Task: estimate the scalar-relativistic r2SCAN result for a neutral Hf atom interacting with a neutral Hg atom in vacuum (lowest electronic state found, spin-unrestricted).
Answer: net number of unpaired spins (2.8 Å apart) 2